the transition state of the gas-phase oxidative addition MoCp2 + H2 → MoH2Cp2, triplet path by ωB97X-D3(BJ) => H–H distance of the bond being broken 1.00 angstrom, H-H Mayer bond order (breaking bond) 0.42, Mo-H distance (shorter forming bond) 1.74 Å, Mo-H Mayer bond order (shorter forming bond) 0.52, Mo-H distance (longer forming bond) 1.75 Å, Mo-H Mayer bond order (longer forming bond) 0.52
isolated Pd adatom on Co(0001) by RPBE (remark: the same calculation in r2SCAN+rVV10 missed its lab check on metal adatoms) => energy of adsorption from the free atom (negative for stable adsorption) -2.838 eV
Ge-Sn bond-breaking step in wet etching of GeSn (modeled by the GeH3-SnH3 cluster) by liquid water, neat H₂O, direct path not via an adduct, 3 added explicit H₂O by LC-ωPBE-D3(BJ)/SMD//B3LYP-D4 (remark: this method missed its lab check) => effective activation Gibbs energy at 25 °C (maximum rise above the lowest preceding minimum, reactants included) 151.0 kJ/mol, log₁₀(k_TST/s⁻¹) per bond (pure H₂O, 25 °C) -13.7
non-crystalline HfO2 with 6.7 F atoms per square nanometre, etch step HBr(g) → Br (on 1 Hf) + H (on 1 O) (HBr splitting its H-Br bond, starting over Hf and O), A = 1.19 nm² per surface cell by r²SCAN+rVV10 (remark: one patch of a glass that a learned potential made; the surface is metastable, as it has a lower form) => zero-point energy contribution to the adsorption energy prior to reaction 0.04 eV, zero-point energy correction to the reaction energy, from separated reactants to product 0.15 eV
elementary step CH3CH2CH2* + * → CH3CHCH2* + H* on C54-TiSi2(111) with Si termination by r²SCAN+rVV10//rev-vdW-DF2 (remark: the same calculation in rev-vdW-DF2 missed its lab check) => activation energy from the adsorbed reactant 1.45 eV
gaseous Re(NMe2), name: (dimethylamido)rhenium by binary-encounter-Bethe (BEB) theory on Hartree-Fock orbitals with an ωB97M-V threshold (remark: not checked against measurements; Hartree-Fock's electronic state may differ from DFT's) => maximum total ionisation cross section by electron impact 13.4 Å², position of the maximum in the electron ionisation cross-section 70 eV
reaction Pt(CH3)2(CO)2(g) + SiH4(g) → PtSi(s) + 2 CO(g) + 2 H2(g) + 2 CH3(g) by optB88-vdW//rev-vdW-DF2 (remark: this method missed its lab check, putting depositions too far uphill) => ΔE_rxn (electronic) 2.66 eV, Gibbs reaction energy at 200 °C, all gases at 1 bar each -0.17 eV, Gibbs reaction energy at 300 °C, all gases at 1 bar each -0.68 eV, Gibbs reaction energy at 400 °C, all gases at 1 bar each -1.20 eV
C (Fd-3m), Ni on C's site, in its lowest form at each charge by HSE06 (remark: the spin is unsure; a doubtful electronic state) => defect level E(+1/0) − E_v, hydrostatic strain with ΔV/V₀ = -1.5% 1.412 eV, defect level E(+1/0) − E_v, hydrostatic strain with ΔV/V₀ = +1.5% 1.370 eV, charge transition level ε(+1/0) relative to the VBM at -2% biaxial strain in the (001) plane, most favorable defect orientation 1.360 eV, charge transition level ε(+1/0) relative to the VBM at +2% biaxial strain in the (001) plane, most favorable defect orientation 1.027 eV, (+1/0) charge transition level above the VBM at -1% strain under uniaxial stress along [110], most favorable defect orientation 1.328 eV, (+1/0) charge transition level above the VBM at +1% strain under uniaxial stress along [110], most favorable defect orientation 1.377 eV
amorphous InGaZnO4 of low density (5.53 g/cm³), O atom (bonded to 1 In, 2 Ga and 1 Zn at 1.85 to 2.50 Å), defect-free, quenched sample 8 by HSE06 on r²SCAN geometries (remark: such values missed their lab check; a learned potential made the glass) => ¹⁷O quadrupolar coupling constant C_Q 2.90 MHz
Al(Me-amd)Cl2 adsorbed on Al/Sc-terminated Al3Sc(111), Me-amd: N,N'-dimethylacetamidinate by rev-vdW-DF2 (remark: this method missed its lab check on binding energies; a pose with a barely broken bond is lower; some starts fell apart, so it may be short-lived) => ΔG of adsorption at 200 °C and a pressure of 10 Pa, harmonic adsorbate model 0.04 eV, ΔG of adsorption at 300 °C and a pressure of 10 Pa, harmonic adsorbate model 0.35 eV, ΔG of adsorption at 400 °C and a pressure of 10 Pa, harmonic adsorbate model 0.65 eV
dissociative attachment process e + AlCl2(SH) → Cl + AlCl(SH)⁻ in the gas phase by B2GP-PLYP-D3(BJ)//ωB97X-D3(BJ) (remark: not checked against measurements) => thermochemical threshold E_th(0 K) 2.85 eV
zinc-blende GeSi (F-43m), Ni on Si's site, ordered model, neutral by r²SCAN + T-matrix and Boltzmann transport (remark: this method missed its lab check; rough, as its electronic state depends on the k-points; the real, disordered material conducts heat much less well) => lattice thermal conductivity (LTC) with 1 × 10^17 defects/cm^3 at room temperature 123 W/m·K, lattice thermal conductivity at room temperature for a defect concentration of 1 × 10¹⁸ cm⁻³ 105 W/m·K, lattice thermal conductivity at room temperature for a defect concentration of 1 × 10¹⁹ cm⁻³ 63.9 W/m·K, lattice thermal conductivity κ_L (300 K, 1e20 defects/cm³) 21.8 W/m·K
Ir adatom on I/Ir(111) at a precoverage of 2.9 I per nm², lateral cell area: 1.03 nm² by RPBE//rev-vdW-DF2 (remark: the same calculation in rev-vdW-DF2 missed its lab check on clean surfaces) => ΔE_form vs. Ir(s) 1.35 eV, change in adsorption energy relative to the clean surface (positive = weaker binding) -0.37 eV
bimolecular oxidative-addition reaction between Pt(CH2CHCH2)2(g) and Si2H6(g) producing Pt(CH2CHCH2)2(SiH3)2(g) by transition-state theory with Eckart tunneling on PW6B95-D3(BJ)//ωB97X-D3(BJ) (remark: the same calculation in ωB97M-V missed its lab check on rates; may be far slower at low pressure) => log₁₀ of the second-order rate constant (cm³ molecule⁻¹ s⁻¹) in the infinite-pressure limit at 100 °C -20.7, log₁₀ of the second-order rate constant (cm³ molecule⁻¹ s⁻¹) in the infinite-pressure limit at 200 °C -19.4, log₁₀ of the second-order rate constant (cm³ molecule⁻¹ s⁻¹) in the infinite-pressure limit at 300 °C -18.6, log₁₀ of the second-order rate constant (cm³ molecule⁻¹ s⁻¹) in the infinite-pressure limit at 400 °C -18.0
interstitial N2 in a-Ga2O3, site: beside a void, form at q = 0: N2 molecule, metal bonds: none on either N, E_C − E_F = 0 eV, reference: N2(g) by HSE06 (remark: a learned potential made the glass; not checked against measurements; without dispersion; one site in one model) => energy of formation for charge state 0 1.70 eV
halite-type Al0.67Sc0.33N with indium replacing 2.08% of the host cations, relaxed lattice parameters and positions (zero stress), one Al31Sc16InN48 SQS, no configurational averaging by r²SCAN+rVV10 => average QTAIM atomic charge of Al 2.52 e, average QTAIM atomic charge of Sc 1.90 e, average QTAIM atomic charge of In 1.68 e, average QTAIM atomic charge of N -2.30 e
Ta (Im-3m, no. 229), Bi substituting for Ta at the unstable stacking fault for 1/2[1-11] slip on (110) by PBEsol on r²SCAN geometries (remark: not checked against measurements) => segregation energy at the site closest to the fault plane (negative = bound) -0.135 eV
pair of neutral Li and K atoms in vacuum, vs. E_cm, classical scattering on the repulsive part of V(r), lowest state found by scalar-relativistic MP2 (remark: not checked against measurements) => cross section for momentum transfer at an energy of 100 eV 1.74 Å², cross section for momentum transfer at an energy of 300 eV 0.762 Å², cross section for momentum transfer at an energy of 1000 eV 0.283 Å², cross section for momentum transfer at an energy of 3000 eV 0.0920 Å²
the aqueous cleavage of the Si-O bond of Si(OH)F2-OSiH3 (a cluster model of SiO2) by HO2⁻ (keeping its O-O bond), 3 further explicit waters, etchant at 1 mol/L, associative path by ωB97M-V/SMD//B3LYP-D4 (remark: this method missed its lab check) => electronic energy ΔE of the third reaction intermediate (adduct) measured from the separated reactants -63.6 kJ/mol, E_elec rel. to isolated reactants (TS4, Si-O breaking) -61.7 kJ/mol, electronic energy of the product complex relative to the isolated reactants -98.0 kJ/mol
AlH(CH3)2Br(ads) + TiBr3(ads) → Al(CH3)2Br(ads) + TiHBr3(ads) on Al-terminated γ-TiAl(110) by harmonic transition-state theory on rev-vdW-DF2 (remark: this method missed its lab check on barriers; close to its periodic image, so may depend on the cell's size; the barrier may be far too high, as the path may not begin at the reactant's lowest pose; only an estimate, as no saddle converged) => log10 of the reverse rate constant in s⁻¹ at 300 °C, per site at unit coverages 5.0
α-cristobalite SiO2(101) with 4.9 single silanols per nm², reaction O-ZrCl3* + H2O + H2O → O-ZrCl2(OH)* + HCl + H2O (co-reactant's ligand exchange; following O-H* + ZrCl4 → O-ZrCl3* + HCl; the grafted Zr is bonded to one O and one OH of the surface), 1.63 nm² cell by transition-state theory on ωB97M-V//r²SCAN+rVV10 (remark: r2SCAN+rVV10 missed its lab check on barriers; the products lie above the transition state) => lg(k/s⁻¹), adsorbed state → TS, at 100 °C -3.3, lg(k/s⁻¹), adsorbed state → TS, at 200 °C 0.3, lg(k/s⁻¹), adsorbed state → TS, at 300 °C 2.7, lg(k/s⁻¹), adsorbed state → TS, at 400 °C 4.4
amorphous gallium zinc oxide with an atomic Ga:Zn ratio of 1:2, Ga atom (bonded to 4 O; 3.83 Å from the defect) at an O vacancy holding two H (charge +2; as one H on metal and a hydroxyl; the missing O was bonded to 2 Ga and 1 Zn; nearest metals Ga at 1.8 Å, Ga at 1.9 Å, Zn at 2.3 Å, Zn at 2.7 Å and Zn at 3.6 Å) by r²SCAN (remark: not checked against measurements; a learned potential made the glass; without the cell's charged background, about 0.2 eV higher per unit of positive charge; with the core hole its sign may differ) => ΔE_B(Ga 1s, initial state) with respect to the pristine-film Ga average -0.20 eV, initial-state chemical shift of the Ga 1s XPS binding energy from the same atom's defect-free value 0.15 eV
AlN(10-10), with one NH2 on each top Al and one H on each top N, reaction N-H* + ZrCp(NMe2)3 → N-Zr(C5H5)(NMe2)2* + HNMe2 (first ligand exchange), 0.93 nm² cell by r²SCAN+rVV10 => TS distance between the H and N atoms that become bonded 1.27 angstrom, TS distance between the Zr and N atoms that become bonded 2.48 angstrom, transition-state interatomic distance of the N–H bond broken in the reaction 1.33 angstrom, transition-state interatomic distance of the Zr–N bond broken in the reaction 2.29 angstrom, lower bound on the TS imaginary frequency 1141 cm-1
electron-impact ion-pair formation from gas-phase BH3(NH3) giving BH2(NH3)⁺ and H⁻ by CCSD(T)//ωB97X-D3(BJ) (remark: not checked against measurements) => thermochemical threshold E_th(0 K) 9.22 eV